Simulation summary

- Mg$_6$AuZn (I4/mmm): r2SCAN meta-GGA gold electric field gradient (V$_{zz}$) 2.31 ×10²¹ V/m², asymmetry parameter of the electric field gradient at Au 0.00, absolute value of the nuclear quadrupole coupling constant of gold 30.6 MHz, highest ν$_{NQR}$(Au) 15.3 MHz
- MnSbTe (P3m1): r2SCAN + spin-orbit coupling orbital moment per Mn atom (M ∥ c) 0.048 μB, orbital moment per Sb atom (M ∥ c) 0.003 μB, orbital moment per Te atom (M ∥ c) 0.027 μB, orbital moment per Mn atom (M ∥ a) 0.037 μB, orbital moment per Sb atom (M ∥ a) 0.000 μB, orbital moment per Te atom (M ∥ a) 0.018 μB
- Ti$_6$RhIr (Cmmm), recoil-free γ-ray resonance absorption by iridium-193: r2SCAN meta-GGA ΔE$_Q$(Ir) 4.01 mm/s, iridium electric field gradient (V$_{zz}$) 26.0 ×10²¹ V/m², asymmetry parameter of the electric field gradient at Ir 0.02
- P4/nmm WO3(001) on R-3m Bi2Te3(0001): r2SCAN+rVV10 with HSE06 band edges VBO (WO$_3$ relative to Bi$_2$Te$_3$) -2.40 eV, CBO (WO$_3$ relative to Bi$_2$Te$_3$) -0.82 eV
- La$_2$Ir$_2$Pt$_2$P$_3$ (I-4m2), recoil-free γ-ray resonance absorption by iridium-193: r2SCAN meta-GGA ΔE$_Q$(Ir) -1.98 mm/s, iridium electric field gradient (V$_{zz}$) -12.8 ×10²¹ V/m², asymmetry parameter of the electric field gradient at Ir 0.20
- ordered W$_{0.25}$Mo$_{0.75}$S$_2$ (P-6m2): r2SCAN+rVV10 and r2SCAN Fröhlich polaron coupling constant for holes 0.009, hole polaron binding energy 0.43 meV, m* (hole polaron) 0.89 m₀
- Sc$_4$Ir$_2$In$_5$ (P2/m), recoil-free γ-ray resonance absorption by iridium-193: r2SCAN meta-GGA ΔE$_Q$(Ir) 3.60 mm/s, iridium electric field gradient (V$_{zz}$) 23.3 ×10²¹ V/m², asymmetry parameter of the electric field gradient at Ir 0.12
- hexagonal BaAgSb (11-20) with a TaN (11-20) [P-62m] overlayer: r2SCAN+rVV10 dipole potential step across the interface 1.52 eV
- Cu2ZnGeSe2S2 (Pmn21): r2SCAN meta-GGA m* (hole polaron) 0.58 m₀
- 2H-MoTe2 (P63/mmc), interstitial Mo: r2SCAN+rVV10 with HSE06 band edges zero-phonon line (ZPL) for hole capture at q = 0 0.71 eV, relaxation energy for hole capture in charge state 0 0.01 eV, emission maximum assuming radiative hole capture by a center of charge 0 0.70 eV, full width at half maximum of the emission band at room temperature for hole capture at charge 0 0.05 eV
- YPt$_2$Zn$_5$ (Immm): r2SCAN meta-GGA platinum electric field gradient (V$_{zz}$) -14.6 ×10²¹ V/m², asymmetry parameter of the electric field gradient at Pt 0.90
- BaTi5O11 (P21/c), Mn on Ti's site, site 4e at 0.49 0.17 0.07, in the growth that favours it most: r2SCAN with HSE06 band edges energy of formation for net charge +1 with the electron chemical potential at the VBM -0.96 eV, energy of formation for net charge 0 with the electron chemical potential at the VBM -0.05 eV, energy of formation for net charge -1 with the electron chemical potential at the VBM 2.98 eV
- CuZnAuO$_4$ (Imma): r2SCAN+U gold electric field gradient (V$_{zz}$) -9.78 ×10²¹ V/m², asymmetry parameter of the electric field gradient at Au 0.16, absolute value of the nuclear quadrupole coupling constant of gold 129 MHz, highest ν$_{NQR}$(Au) 65.0 MHz
- SrBiOsO$_6$ (P-31c), recoil-free γ-ray resonance absorption by osmium-189: r2SCAN meta-GGA Os quadrupole coupling constant 8.27 mm/s, osmium electric field gradient (V$_{zz}$) 11.6 ×10²¹ V/m², asymmetry parameter of the electric field gradient at Os 0.00
- Cs$_2$RbCdF$_6$ (Fm-3m): HSE06 hybrid DFT largest magnitude of the magnetisation integrated over one Cd-centred atomic sphere 0.22 μB, largest magnitude of the magnetisation integrated over one F-centred atomic sphere 0.14 μB
- Ca$_2$CoRuO$_6$ (P-1): r2SCAN+U magnetic moment 0.00 μB/atom